Calculated properties

compound & symmetry & system & method & density of states within about 0.4 eV of the Fermi energy [states/eV per atom] \\
\hline
B2 PdAl & - & Au on the Pd site, sublattice concentration 1/16 & DFT-LDA & 0.325 \\
Pt-Zn-Cu compound Pt7ZnCu & P312 & - & WC & 0.863 \\